1. wet etching of the Si-C bond of SiF3-CH=CH2 by OH⁻ (cluster for a low-k film before or after plasma treatment), 3 additional explicit water molecules, 1 M etchant, associative mechanism: ωB97M-V/SMD//B3LYP-D4 (remark: this method missed its lab check; no saddle was found, so a constrained structure stands in for it) ΔE_elec of TS1 (Si–O formation, H transfer) vs. separated reactants -21.8 kJ/mol
2. aqueous cleavage of the Ge-Ge bond of GeH-Ge at a corner of a ten-atom cage cut from germanium and capped with H, as on a (111) face (a cluster model of germanium) by water, 3 additional explicit water molecules, pure water, direct pathway without an adduct: ωB97M-V/SMD//B3LYP-D4 (remark: this method missed its lab check; no saddle was found, so a constrained structure stands in for it) electronic energy of the first transition state relative to the separated reactants (Ge-O forms and Ge-Ge breaks) 115.3 kJ/mol